Simulation summary

With PBE0@PBE, we obtain for trigonal BeCdSSe (P3m1) a computed band gap of 2.68 eV.